| Compound | Symmetry | Functional | Result |
|---|---|---|---|
| AlZn$_{2}$CuIr$_{2}$Zr$_{3}$ | Amm2, orthorhombic | r²SCAN | electric field gradient V$_{zz}$ at Cu 3.30 ×10²¹ V/m²; EFG asymmetry parameter η at the Cu site 0.39; absolute value of the nuclear quadrupole coupling constant of copper 17.5 MHz; highest nuclear quadrupole resonance frequency of copper 8.99 MHz; electric field gradient V$_{zz}$ at Zn 2.54 ×10²¹ V/m²; EFG asymmetry parameter η at the Zn site 0.66 |
| Cr2V4S9 | C2/c | r²SCAN | electric field gradient V$_{zz}$ at Cr 0.55 ×10²¹ V/m²; EFG asymmetry parameter η at the Cr site 0.46; absolute value of the nuclear quadrupole coupling constant of chromium 2.00 MHz; highest nuclear quadrupole resonance frequency of chromium 1.04 MHz |
| Ni$_{2}$TiHfGe$_{4}$ | P4mm, tetragonal | r²SCAN | electric field gradient V$_{zz}$ at Hf -3.30 ×10²¹ V/m²; EFG asymmetry parameter η at the Hf site 0.00; absolute value of the nuclear quadrupole coupling constant of hafnium 269 MHz; highest nuclear quadrupole resonance frequency of hafnium 57.5 MHz; electric field gradient V$_{zz}$ at Ti -1.59 ×10²¹ V/m²; EFG asymmetry parameter η at the Ti site 0.00 |
| Ba2MgGa7 | P-4m2 | r²SCAN | electric field gradient V$_{zz}$ at Ba 4.98 ×10²¹ V/m²; EFG asymmetry parameter η at the Ba site 0.74; absolute value of the nuclear quadrupole coupling constant of barium 28.4 MHz; highest nuclear quadrupole resonance frequency of barium 15.4 MHz; electric field gradient V$_{zz}$ at Mg -1.40 ×10²¹ V/m²; EFG asymmetry parameter η at the Mg site 0.00 |
| AgCa$_{2}$F$_{6}$ | P-1, triclinic | r²SCAN | electric field gradient V$_{zz}$ at Ag -18.3 ×10²¹ V/m²; EFG asymmetry parameter η at the Ag site 0.37; electric field gradient V$_{zz}$ at Ca 1.22 ×10²¹ V/m²; EFG asymmetry parameter η at the Ca site 0.74; absolute value of the nuclear quadrupole coupling constant of calcium 1.21 MHz; highest nuclear quadrupole resonance frequency of calcium 0.243 MHz |
| InNiZr | P-62m, hexagonal | r²SCAN | electric field gradient V$_{zz}$ at Zr 3.11 ×10²¹ V/m²; EFG asymmetry parameter η at the Zr site 0.41; absolute value of the nuclear quadrupole coupling constant of zirconium 13.2 MHz; highest nuclear quadrupole resonance frequency of zirconium 3.86 MHz; electric field gradient V$_{zz}$ at In 5.21 ×10²¹ V/m²; EFG asymmetry parameter η at the In site 0.82 |
| AgLaAs | P6$_{3}$/mmc, hexagonal | r²SCAN | electric field gradient V$_{zz}$ at La -0.40 ×10²¹ V/m²; EFG asymmetry parameter η at the La site 0.00; absolute value of the nuclear quadrupole coupling constant of lanthanum 2.01 MHz; highest nuclear quadrupole resonance frequency of lanthanum 0.432 MHz; electric field gradient V$_{zz}$ at Ag 8.34 ×10²¹ V/m²; EFG asymmetry parameter η at the Ag site 0.00 |
| Cu$_{2}$Ta$_{4}$N | Fd-3m, cubic | r²SCAN | electric field gradient V$_{zz}$ at Cu 1.18 ×10²¹ V/m²; EFG asymmetry parameter η at the Cu site 0.00; absolute value of the nuclear quadrupole coupling constant of copper 6.25 MHz; highest nuclear quadrupole resonance frequency of copper 3.13 MHz; electric field gradient V$_{zz}$ at N -0.20 ×10²¹ V/m²; EFG asymmetry parameter η at the N site 0.00 |
| NaPdPS4 | I4/mcm | r²SCAN | electric field gradient V$_{zz}$ at Na 0.32 ×10²¹ V/m²; EFG asymmetry parameter η at the Na site 0.00; absolute value of the nuclear quadrupole coupling constant of sodium 0.797 MHz; highest nuclear quadrupole resonance frequency of sodium 0.398 MHz; electric field gradient V$_{zz}$ at P -1.48 ×10²¹ V/m²; EFG asymmetry parameter η at the P site 0.00 |
| C$_{20}$H$_{20}$Cl$_{4}$CuN$_{14}$ | P-1, triclinic | r2SCAN+rVV10 | electric field gradient V$_{zz}$ at Cu -7.61 ×10²¹ V/m²; EFG asymmetry parameter η at the Cu site 0.06; absolute value of the nuclear quadrupole coupling constant of copper 40.5 MHz; highest nuclear quadrupole resonance frequency of copper 20.3 MHz |
| AlCu$_{3}$Y$_{2}$ | P6$_{3}$/mmc, hexagonal | r²SCAN | electric field gradient V$_{zz}$ at Al 0.55 ×10²¹ V/m²; EFG asymmetry parameter η at the Al site 0.00; absolute value of the nuclear quadrupole coupling constant of aluminum 1.95 MHz; highest nuclear quadrupole resonance frequency of aluminum 0.585 MHz |
| Sn$_{2}$GaY | I4/mmm, tetragonal | r²SCAN | electric field gradient V$_{zz}$ at Sn -10.8 ×10²¹ V/m²; EFG asymmetry parameter η at the Sn site 0.00 |
| Pb$_{2}$LiB$_{5}$O$_{10}$ | P2$_{1}$/m, monoclinic | r²SCAN | electric field gradient V$_{zz}$ at Li -0.121 ×10²¹ V/m²; EFG asymmetry parameter η at the Li site 0.36; absolute value of the nuclear quadrupole coupling constant of lithium 0.117 MHz; highest nuclear quadrupole resonance frequency of lithium 0.060 MHz; electric field gradient V$_{zz}$ at Pb -24.1 ×10²¹ V/m²; EFG asymmetry parameter η at the Pb site 0.64 |
| ZnRu$_{4}$Hf$_{5}$ | P4/mmm, tetragonal | r²SCAN | electric field gradient V$_{zz}$ at Zn 3.37 ×10²¹ V/m²; EFG asymmetry parameter η at the Zn site 0.00; absolute value of the nuclear quadrupole coupling constant of zinc 9.94 MHz; highest nuclear quadrupole resonance frequency of zinc 2.98 MHz |
| AgTlCs$_{2}$Br$_{4}$ | Cmcm, orthorhombic | r2SCAN+rVV10 | electric field gradient V$_{zz}$ at Ag -8.29 ×10²¹ V/m²; EFG asymmetry parameter η at the Ag site 0.75 |
| LaPbLiCl$_{6}$ | P-31c, trigonal | r2SCAN+rVV10 | electric field gradient V$_{zz}$ at Li -0.019 ×10²¹ V/m²; EFG asymmetry parameter η at the Li site 0.00; absolute value of the nuclear quadrupole coupling constant of lithium 0.019 MHz; highest nuclear quadrupole resonance frequency of lithium 0.009 MHz; electric field gradient V$_{zz}$ at Pb 0.99 ×10²¹ V/m²; EFG asymmetry parameter η at the Pb site 0.00 |